First-principles data

cubic Rh [Fm-3m, cubic], substrate-free layer, 1.21 nm thick, parallel to the (110) plane, 9 atomic layers, with 9.8 Cl atoms/nm² adsorbed in an ordered layer on the top face by RPBE on rescaled r2SCAN geometries (remark: functionals differ widely on its moments) => density of states at the Fermi level (per atom of the conductor) 1.62 states/(eV atom)
β-Si3N4, H_i defect, net spin 0 μB at charge +1 and 1 μB at charge 0, in a metastable form at charge 0 by HISS (remark: one charge is never the lowest (negative U); this method missed its lab check) => transition level above valence band (+1/0) 5.92 eV, transition level below conduction band (+1/0) 0.70 eV
alpha-quartz SiO2 [P3221], Al on Si's site next to a vacancy of O, in its lowest form at each charge by r2SCAN meta-GGA (remark: its two charges lie on unlike sites or axes; not checked against measurements) => transition level above valence band (+1/-1) 3.07 eV, pressure coefficient of the transition level's height above the valence band (+1/-1) -3 meV/GPa, pressure coefficient of the transition level's depth below the conduction band (+1/-1) 96 meV/GPa
AlN (wurtzite), B content 4.17% of cation sites, (0001) film at -3% biaxial strain, one quasi-random Al46B2N48 cell, single domain by DFT (PBEsol) (remark: not checked against measurements) => elastic constant C11 443 GPa, elastic constant C12 184 GPa, elastic constant C13 114 GPa, elastic constant C33 448 GPa, elastic constant C44 100 GPa
lone Mg ad-atom directly on MgO(100), with no layer in between by r2SCAN+rVV10 => distance to the nearest O atom (at the easiest hop's saddle) 3.36 Å, height above the clean surface's outermost atom (at the easiest hop's saddle) 3.03 Å, Bader charge (at the easiest hop's saddle) 0.06 e, magnitude of its Hirshfeld spin moment (at the easiest hop's saddle) 0.00 μB
InGaZnO4 (amorphous, low density, 4.75 g/cm³), O atom (bonded to 1 In and 2 Ga at 1.84 to 2.18 Å), defect-free, quenched sample 3 by r2SCAN meta-GGA (remark: such values missed their lab check; a learned potential made the glass) => quadrupole coupling C_Q of ¹⁷O 5.79 MHz, field-gradient asymmetry η 0.16
amorphous In-Zn oxide (In:Zn = 1:3), O atom (bonded to 2 In and 2 Zn; 3.07 Å from the defect) at an O vacancy (charge +2; the missing O was bonded to 2 In and 2 Zn; nearest metals In at 2.1 Å, Zn at 2.6 Å, Zn at 2.6 Å, In at 2.7 Å and Zn at 3.2 Å) by HSE06 on r2SCAN geometries (remark: such values missed their lab check; a learned potential made the glass; includes a lasting rearrangement of the glass) => quadrupole coupling C_Q of ¹⁷O 1.04 MHz
orthorhombic Pd-Be compound Pd3Be [Cmcm, orthorhombic], r2SCAN structure, axes a < c < b by HSE06 hybrid DFT => ballistic conductance per area (across the (001) plane) 0.550 ×10¹⁵ S/m², ballistic conductance per area (across the (100) plane) 0.726 ×10¹⁵ S/m², ballistic conductance per area (across the (010) plane) 0.578 ×10¹⁵ S/m², ballistic conductance per area (across the (110) plane) 0.702 ×10¹⁵ S/m², ballistic conductance per area (across the (101) plane) 0.691 ×10¹⁵ S/m², ballistic conductance per area (across the (011) plane) 0.537 ×10¹⁵ S/m²
the gas-phase reaction VO(OMe)3 → VO(OMe)2 + OMe by a collision-limit estimate on PBE0-D3(BJ) (remark: not checked against measurements) => log10 of an upper bound on the high-pressure rate constant in s⁻¹ (200 °C) -17.4, log10 of an upper bound on the high-pressure rate constant in s⁻¹ (300 °C) -10.9, log10 of an upper bound on the high-pressure rate constant in s⁻¹ (400 °C) -6.4
rupture of the Si–N linkage of Si(NH2)2(OH)-NHSiH3, a molecular model of silicon nitride, by F⁻ together with NH4⁺ in aqueous medium, 3 further explicit waters, etchant at 1 mol/L, its parts already together, an alternative to the lowest path found, associative path by ωB97M-V/SMD//B3LYP-D4 (remark: this method missed its lab check; ωB97M-V's Si-N barriers are far below those from measured etch rates) => Gibbs energy barrier at 25 °C (largest rise from the reactants or any minimum reached first) 55.9 kJ/mol
isolated neutral Zn–Re diatomic system, lowest electronic state found, positive if the Re end is positive by scalar-relativistic r2SCAN => dipole moment (0.8 Å apart) 4.01 D, dipole moment (0.9 Å apart) 3.95 D, dipole moment (1 Å apart) 3.68 D, dipole moment (1.1 Å apart) 3.62 D, dipole moment (1.2 Å apart) 3.13 D, dipole moment (1.3 Å apart) 2.67 D
a-In2O3 containing one V_O, 180-atom sample no. 6, Fermi level at the conduction band minimum, against ½O2 by HISS (remark: a learned potential made the glass; not checked against measurements) => formation energy at the most stable site (charge 0) 2.87 eV
amorphous In-Ga-Zn oxide (In:Ga:Zn = 2:1:1), Zn atom (neighbours O at 1.94, 2.04 and 2.06 Å; H at 1.65 Å; nearest metal Zn at 2.82 Å; 1.65 Å from the defect) at an O vacancy holding one H (charge +1; as H on metal; the missing O was bonded to 2 In and 2 Zn; nearest metals Zn at 1.8 Å, Zn at 2.0 Å, In at 2.3 Å, In at 2.6 Å and Ga at 3.4 Å) by HSE06 ΔSCF on r2SCAN geometries (remark: not checked against measurements; a learned potential made the glass; without the cell's charged background, about 0.2 eV higher per unit of positive charge) => core-level Zn 2p binding-energy shift (relative to its element's mean in the defect-free film) 0.85 eV
pseudomorphic Mo on TiN(111) with a full monolayer of O on the next N sites, 1 monolayer by r2SCAN+rVV10 (remark: an idealized termination) => work function 4.98 eV, shortest distance from the first layer to substrate O 1.97 Å, Bader charge per atom of the first layer 0.36 e, magnitude of the top layer's Hirshfeld spin moment per atom 0.00 μB, top layer's d-band centre relative to the Fermi level -0.06 eV
free-standing (100) slab of tetragonal (P42/nmc) HfO2 with 8 cation layers, indexed on a 3.6 × 3.6 × 5.2 Å cell, at +1.5% biaxial strain, bare by r2SCAN+rVV10 (remark: not checked against measurements; the film left that phase as it relaxed, and what it became depends on the search) => effective coordination number in cation layer 1 (counted from the surface, mean of both faces) 5.5, effective coordination number in cation layer 2 (counted from the surface, mean of both faces) 6.4, effective coordination number in cation layer 3 (counted from the surface, mean of both faces) 6.2, effective coordination number in cation layer 4 (counted from the surface, mean of both faces) 6.3
oxidative addition reaction W(CO)5 + H2O → WH(OH)(CO)5 in the gas phase by ωB97X-D3(BJ) => O-H distance (broken bond, in the product) 3.64 Å, O-H Mayer bond order (broken bond, in the product) 0.04, W-O distance (new bond in the product) 2.06 Å, W-O Mayer bond order (new bond in the product) 0.91, W-H distance (new bond in the product) 1.75 Å, W-H Mayer bond order (new bond in the product) 0.65